Simulation summary

TiAl₂MgO₆ (R3, no. 146), under uniaxial strain of -3.6% in the [0001] direction
functional: HSE06
remark: without LO-TO splitting
highest-frequency Γ mode without LO–TO splitting: 752 1/cm

In₃AlPAs₃ (Cm, no. 8)
functional: PBEsol
volume: 21 A^3/atom

MoSi2-type AlAu₂, under biaxial strain of +0.5% in the (001) plane
functional: LDA
remark: without LO-TO splitting
highest-frequency Γ mode without LO–TO splitting: 215 1/cm

Sc₂S₃ (discandium trisulfide) (Fddd, no. 70)
functional: r²SCAN
static relative permittivity: 20

Co₄Fe₃Ge (P4/mmm, no. 123), under 4 GPa pressure
functional: LDA
magnetic moment per atom: 1.8 μB/atom

SrMnCoAs2 (F222)
functional: SevenNet-0 (machine-learned potential)
Voigt–Reuss–Hill shear modulus: 23.32 GPa
Hill-averaged Young's modulus: 62.07 GPa
highest Γ-point phonon frequency of the simulation cell: 245.1 1/cm
Poisson's ratio (Voigt–Reuss–Hill average): 0.331
longitudinal acoustic velocity (polycrystalline average): 3.877 km s⁻¹
vt (polycrystal): 1.948 km s⁻¹

ZnMg₃S₃Te (Pm, no. 6)
functional: PBEsol
vt (polycrystal): 2.369 km s⁻¹
elastic Debye temperature θD: 275.3 K

Sn₂Hf₂Se₅S₃ (Cm, no. 8)
functional: r2SCAN+D3(BJ)
crystallographic density Dx: 6.030 g cm⁻³
nearest-neighbor distance averaged over all atoms: 2.613 Å
a-axis lattice constant: 25.52 Å
b-axis lattice constant: 3.738 Å
unit-cell edge length c: 6.462 Å
conventional unit cell angle β: 104.1 deg

As₄Te₄SeS (P2/m, no. 10)
functional: MACE-MPA-0+D3(BJ) (machine-learned potential)
Voigt–Reuss–Hill shear modulus: 8.22 GPa
Hill-averaged Young's modulus: 22.20 GPa
Poisson's ratio (Voigt–Reuss–Hill average): 0.351
longitudinal acoustic velocity (polycrystalline average): 2.489 km s⁻¹
vt (polycrystal): 1.193 km s⁻¹
elastic Debye temperature θD: 134.0 K

NaYSSe (Cmmm, no. 65)
functional: MACE-MPA-0 (machine-learned potential)
volume: 24 A^3/atom

Br3F (Cmc21)
functional: sX-LDA
volume: 27 A^3/atom

fct iron platinum, under 6 GPa pressure
functional: HSE06
computed E_gap: 0.0 eV

RbCsCaH4 (I4mm)
functional: PBEsol
formation energy: -0.4 eV per atom

Zr₂VSe₃S₃ (P1, no. 1)
functional: LDA
remark: doubtful: it includes the strain energy of another functional's geometry
formation energy: -1.2 eV per atom

LiCu₄I₅ (R3̄m, no. 166)
functional: HSE06
formation energy: -0.4 eV per atom

YAgTe2 (P3m1)
functional: r2SCANh
computed minimum direct energy gap: 2.409 eV

Zr₆C₃N₂ (C2/m, no. 12)
functional: PET-OMAD-S (machine-learned potential)
compression modulus: 180 GPa

Ba₂H₃I (P3̄m1, no. 164)
functional: LDA
static relative permittivity: 11

Cu₂VTiGe₄ (P4mm, no. 99)
functional: r²SCAN
basal-plane ρe-ph at room temperature: 28.88 uOhm cm
phonon contribution to the c-axis resistivity at room temperature: 81.49 uOhm cm
electron-phonon coupling parameter: 0.211
mean free path of electrons at room temperature: 10.54 nm

In₂Zn₂ScLu₃ (I4mm, no. 107)
functional: r²SCAN
volume: 22 A^3/atom

InPd₂Gd (Fm3̄m, no. 225), under biaxial strain of -1% in the (001) plane
functional: PET-OMat-S (machine-learned potential)
strain energy per atom: 0.925 meV atom⁻¹
average in-plane normal stress (+ tensile, − compressive): -0.741 GPa

Al₂Zn₂S₂Se₃ (P3̄m1, no. 164)
functional: MGGAC
hole effective mass (harmonic mean over directions): 0.606 m_0

AlRhBr₆ (C2, no. 5)
functional: r2SCAN+D3(BJ)
remark: doubtful
hole effective mass (harmonic mean over directions): 2.162 m_0

zincblende magnesium selenide, under biaxial strain of +1.2% in the (111) plane
functional: TM
volume: 26 A^3/atom